Crystal; Space group; Theory; Remark; m_e* [m0]
monoclinic MgV₂O₆; C2/m; PBEsol; doubtful; 2.72